Crystal, Symmetry, Case, Method, Result
Ga2Al2GeO8, "C2/m, No. 12", -, r2SCAN meta-GGA, "rms displacement at 298 K (Ge, a) 0.064 Å; rms displacement at 298 K (Ge, b) 0.051 Å; rms displacement at 298 K (Ge, c) 0.055 Å; rms displacement at 298 K (O, a) 0.069 Å; rms displacement at 298 K (O, b) 0.062 Å; rms displacement at 298 K (O, c) 0.069 Å"
Sr4GeN4, "P2_1/c, No. 14", at a temperature of 600 K, r2SCAN meta-GGA, frequency below which heat is carried (50%) 40 cm-1; frequency below which heat is carried (90%) 148 cm-1
TmRh3C, "Pm-3m, No. 221", -, HSE06 hybrid DFT, undoped conductivity over relaxation time (300 K) 70 ×10¹⁸ per Ω m s; undoped conductivity over relaxation time (600 K) 73 ×10¹⁸ per Ω m s; undoped conductivity over relaxation time (900 K) 79 ×10¹⁸ per Ω m s
ordered Sn0.5Ge0.25Si0.25, "I-42d, No. 122", -, r2SCAN meta-GGA, isochoric specific heat at 298 K 0.272 J/(g K)
α-P3N5, "C2/c, No. 15", at a temperature of 600 K, r2SCAN meta-GGA, lattice thermal conductivity (a) 6.0 W/(m K); lattice thermal conductivity (b) 3.8 W/(m K); lattice thermal conductivity (c) 5.5 W/(m K)
MgTi2O5, "C2/c, No. 15", -, r2SCAN meta-GGA, rms displacement along one axis at 298 K (Mg) 0.073 Å; rms displacement along one axis at 298 K (Ti) 0.065 Å; rms displacement along one axis at 298 K (O) 0.073 Å
SrIn2N2, P63/mmc, -, r2SCAN meta-GGA, strongest infrared line 368 cm-1; strongest infrared line's intensity 3626 km/mol; total infrared intensity 5684 km/mol; highest polar longitudinal frequency 515 cm-1
Sr2InNbO6, "P2_1/c, No. 14", electron carriers, HSE06+SOC, Seebeck coefficient at 300 K (doping 1e+18 per cm³) -541 μV/K; Seebeck coefficient at 300 K (doping 1e+19 per cm³) -348 μV/K; Seebeck coefficient at 300 K (doping 1e+20 per cm³) -188 μV/K; Seebeck coefficient at 300 K (doping 1e+21 per cm³) -101 μV/K